Simulation summary

Ni₅FeP [P4/mmm]
functional: r2SCAN+rVV10
average DOS within approximately ±0.4 eV of the Fermi level: 0.476 states/eV per atom
DOS spin polarization near E_F: -28.26 %
largest single-site spin moment (m_max): 3.410 μB

WTaSe₃Te [P3m1], substitutional bismuth impurity at the tantalum site (Bi_Ta) (next to 3 Se and 3 Te), 1 in 8
functional: HSE03
remark: doubtful: the cells may differ in a second way, such as a distortion that only some of them made, so their differences needn't come from the stated change
average DOS within approximately ±0.4 eV of the Fermi level: 0.273 states/eV per atom

Ni₂PtMo [I4/mmm], neutral nickel vacancy (V_Ni), 32-atom cell
functional: DFT (PBEsol)
average DOS within approximately ±0.4 eV of the Fermi level: 0.855 states/eV per atom

Y₅CS₅ [P1̄], neutral yttrium vacancy (V_Y) (site 2 of 3), 33-atom cell
functional: r2SCAN meta-GGA
average DOS within approximately ±0.4 eV of the Fermi level: 0.017 states/eV per atom

MnZr₂Hf₆ [P6̄2m]
functional: HSE06 hybrid DFT
average DOS within approximately ±0.4 eV of the Fermi level: 0.891 states/eV per atom

Al₃Ga₅N₅P₃ [P3m1], substitutional germanium impurity at the gallium site (Ge_Ga) (site 4 of 5), 1 in 15
functional: HSE06 hybrid DFT
average DOS within approximately ±0.4 eV of the Fermi level: 0.076 states/eV per atom

AlHf₃N [Cmcm], substitutional calcium impurity at the hafnium site (Ca_Hf) (14-fold site), 8.33% Ca
functional: HSE06 hybrid DFT
average DOS within approximately ±0.4 eV of the Fermi level: 0.375 states/eV per atom

Ga₆AuCa [P4/mmm], substitutional cadmium impurity at the gold site (Cd_Au), 1 in 4
functional: HISS
average DOS within approximately ±0.4 eV of the Fermi level: 0.238 states/eV per atom

MoTaN [P4/nmm], substitutional lutetium impurity at the tantalum site (Lu_Ta), 1 in 8
functional: r2SCAN+SOC
average DOS within approximately ±0.4 eV of the Fermi level: 0.247 states/eV per atom

ordered Hf₀.₇₅Zr₀.₂₅C [Pm3̄m]
functional: DFT (PBEsol)
remark: doubtful: the k-mesh, or the interpolation on it, may be too coarse
average DOS within approximately ±0.4 eV of the Fermi level: 0.098 states/eV per atom

Ir₃La₈Te₄Se [R3̄m], neutral iridium vacancy (V_Ir), 32-atom cell
functional: r2SCAN meta-GGA
average DOS within approximately ±0.4 eV of the Fermi level: 0.741 states/eV per atom

Mg2Pd9Au [P4/mmm], Ni substituting for Au, 1 in 4
functional: DFT (PBEsol)
average DOS within approximately ±0.4 eV of the Fermi level: 0.939 states/eV per atom
DOS spin polarization near E_F: -3.66 %
largest single-site spin moment (m_max): 0.380 μB

1T-zirconium ditelluride
functional: rev-vdW-DF2
average DOS within approximately ±0.4 eV of the Fermi level: 0.323 states/eV per atom

Ni₅Co₃ [Cmmm]
functional: r2SCAN+rVV10
average DOS within approximately ±0.4 eV of the Fermi level: 0.910 states/eV per atom
DOS spin polarization near E_F: -70.13 %
largest single-site spin moment (m_max): 2.014 μB

Pt4SSe5Te2 [P1], neutral Pt vacancy (site 1 of 4), 24-atom cell
functional: r2SCAN+rVV10
average DOS within approximately ±0.4 eV of the Fermi level: 0.280 states/eV per atom

Ba8Bi5Se [I-4], neutral Ba vacancy (9-fold site), 28-atom cell
functional: optB88-vdW
average DOS within approximately ±0.4 eV of the Fermi level: 0.711 states/eV per atom